DFT results

Crystal  Space group  System  Theory  Remark  E_vac − EF [eV]  measured
fluorite-type CoSi2  Fm-3m  (110) surface, 9.4 Å film  DFT (PBEsol)  -  4.97  CoSi2 (Fm-3m): work function = 4.4 eV (approximate mid-value of reported values)
trigonal WTiN2(11-20) slab  No. 164  8.6 Å thin film  DFT (PBE)  -  3.52  -
rhombohedral ScNbC2(11-20) slab  No. 166  4.8 Å thin film  DFT (PBEsol)  -  3.84  -
VWS2Se2  -  Fe incorporated on the W sublattice (Fe_W) in a sheet, 25% Fe doping  vdW-DF2  doubtful  5.80  -